r2SCAN+rVV10 gives a top Ge atom (originally bonded to 5 O) on bare rutile GeO2(110) (1.43 nm² cell) (remark: sensitive to the slab's thickness) a Bader charge of the Ge atom of 2.53 e and a length of the Ge atom's shortest bond to the surface of 1.79 Å.